We ran a mean-field microkinetic model on optB88-vdW//rev-vdW-DF2 (worse than guessing on published processes) on thermal ALD of NiSi on Ni/Si-terminated NiSi(111) from NiCp2, then Si3H8 (doses: 10 Pa for 2 s then 100 Pa for 10 s, with 5 s purges) (remark: this model missed its lab check; the model has no sink for the precursor's carbon, so any that stays limits growth; no growth of NiSi, with solid SiC favoured; that may be false, as this functional puts deposition too far uphill) and found that its net Ni loading per cycle at T = 200 °C is 0.00 atoms/nm², its net Si loading per cycle at T = 200 °C is 0.00 atoms/nm², its net Ni loading per cycle at T = 300 °C is 0.00 atoms/nm², its net Si loading per cycle at T = 300 °C is 0.00 atoms/nm², its net Ni loading per cycle at T = 400 °C is 0.00 atoms/nm² and its net Si loading per cycle at T = 400 °C is 0.00 atoms/nm². When thermal ALD of NiSi2 on Si-terminated NiSi2(111) from NiCl2, then SiH3Cl (doses: 10 Pa for 2 s then 100 Pa for 10 s, with 5 s purges) is calculated with a mean-field microkinetic model on r²SCAN+rVV10//rev-vdW-DF2 (worse than guessing on published processes) (remark: this model missed its lab check; growth from the precursor alone may be false; some by-products' volatility is assumed; saturation is unsure, as dense layers rebuild the surface; self-limited growth, off the film's composition; the amount may depend on the film's assumed reach), the net Ni loading per cycle at T = 300 °C is 6.3 atoms/nm² and the net Si loading per cycle at T = 300 °C is 6.3 atoms/nm².